DFT results

| Crystal | Space group | Case | Method | Remark | Result | experimental value |
|---|---|---|---|---|---|---|
| (112̄0) Y₂SiSe surface | R3̄m | 10.1 Å slab | HSE | - | density of states N(E) averaged over approximately EF ± 0.2 eV 0.408 states/eV per atom | - |
| Mg₂Pt₆B | Fm3̄m | - | optB86b-vdW | - | density of states N(E) averaged over approximately EF ± 0.4 eV 0.491 states/eV per atom | - |
| (100) Zr₂Ta₃Ge₄ surface | P2₁/c | 13.0 Å slab | r²SCAN | - | work function Φ 4.58 eV | - |
| Fe₃CoP₄ | Pm | neutral Fe-on-P antisite (Fe_P) (site 1 of 4), 32-atom cell, chemical potentials of the pure elements | GGA-PBEsol | - | formation enthalpy 3.02 eV | - |
| LiC2HO2 | P-1 | (010) surface, 4.7 Å film | HSE06@PBE | - | valence band maximum below the vacuum level 7.28 eV | - |
| (110) IrBi₂ surface | C2/m | 7.8 Å slab | r²SCAN | - | calculated bandgap 0.00 eV | bulk IrBi2 (monoclinic, P21/c): band gap = 0 eV (a metal, no gap) |
| ordered MoS₁.₇₅Te₀.₂₅ | P3m1 | - | DFT-LDA | - | calculated HOMO-LUMO energy gap ΔEHL 0.065 eV | - |
| (100) Fr₂MoOCl₅ surface | I4mm | 10.9 Å slab | GGA-PBEsol | - | valence band maximum below the vacuum level 5.22 eV | - |
| Rb2CdSn | Cmcm | neutral Rb interstitial, 32-atom cell | r2SCAN+D3(BJ) | doubtful: the moment doesn't fit the electron count, so bands are partly filled on this k-mesh | net μ_spin per cell 0.748 Bohr magnetons; maximum site-projected spin moment 0.019 Bohr magnetons | - |
| NiCu₃Al₂ | C2/m | - | GGA-PBEsol | - | a 4.598 angstrom; b-axis lattice constant 2.654 angstrom; c-axis length 12.18 angstrom; ρ_calc 6.774 g/cm^3; average nearest-neighbor distance 2.526 angstrom; mean interatomic distance between nickel and its 12 nearest neighbouring atoms 2.569 angstrom | - |
| RuIrO₄ | Cmmm | Cl-on-O substitution (Cl_O) (next to 2 Ir and 1 Ru), 1/16 substitution | SevenNet-l3i5 (machine-learned potential) | - | substitutional energy 1.73 eV | - |
| Hf₂MoO₆ | C2/m | - | GGA-PBEsol | - | net magnetization 0.22 Bohr magnetons per atom | - |
| ScZnSn | Pnma | - | GGA-PBEsol | - | min. optical phonon freq. at Γ (imag. as negative) 49.98 cm⁻¹ | - |
| SrLa₄Pt₄ | - | (100)-oriented slab, roughly 10 angstroms thick, using the ordered phase's crystallographic axes | HSE | - | calculated bandgap 0.00 eV | - |
| Ti₂Ni₂Al | P4/mbm | - | MS-B86bl | - | density of states N(E) averaged over approximately EF ± 0.2 eV 0.587 states/eV per atom | - |
| Li₂SnF₆ | P4₂/mnm | neutral F-site vacancy (V_F) (site 1 of 2), supercell size: 36 atoms | BLYP | - | net μ_spin per cell 1 Bohr magnetons; maximum site-projected spin moment 0.479 Bohr magnetons | - |
| (101̄1) ZrMn₆Ge₆ surface | P6/mmm | 7.7 Å slab | PET-OMat-S (machine-learned potential) | - | surface energy σ 1.47 J/m2 | - |
| Rh₂CuSi | P4/mmm | Ga-on-Si substitution (Ga_Si), 1/8 substitution | GGA-PBEsol | - | substitutional energy 0.78 eV | - |
| ordered AgAl₀.₂₅Ga₀.₇₅Se₂ | P1 | - | HSE | - | electron effective mass 0.13 m0 | - |
| Co₂ZrSi₂ | I4/mmm | - | r2SCAN+rVV10 | - | density of states N(E) averaged over approximately EF ± 0.4 eV 0.482 states/eV per atom | - |
| FeCo₂PdNi₄ | Pmmm | - | r2SCAN-L | - | density of states N(E) averaged over approximately EF ± 0.4 eV 0.942 states/eV per atom; spin polarization ratio near the Fermi energy -66.03 %; maximum site-projected spin moment 2.773 Bohr magnetons | - |
| ordered Cd₀.₅Zn₀.₅O | P4̄m2 | neutral Cd-on-Zn antisite (Cd_Zn), supercell size: 32 atoms | B1WC | - | calculated maximum bandgap in the neighbourhood of the Fermi energy 1.156 eV; calculated HOMO-LUMO energy gap ΔEHL 1.156 eV | - |
| Pt2SSe3 | - | neutral Pt vacancy (next to 2 S and 4 Se) in a sheet, 24-atom cell | TM | - | valence band maximum below the vacuum level 5.31 eV | - |
| ordered In₀.₂₅Ga₀.₇₅P₀.₂₅As₀.₇₅ | R3m | - | PET-MAD-S 1.6+D3(BJ) (machine-learned potential) | - | mean atomic volume 23.2 Å³ per atom | - |